Simulation summary

According to r2SCAN+D3(BJ), the (001) surface of RbNaMgO2 (space group C2/c) (9.3 Å film) has a γ_surf of 1.0 J/m^2. At the vdW-DF-cx level, the (100) surface of IO5Sr2 (space group C2, #5) (thickness t = 13.6 Å) (remark: doubtful: it includes the strain energy of another functional's geometry) shows a γ_surf of 1.1 J/m^2.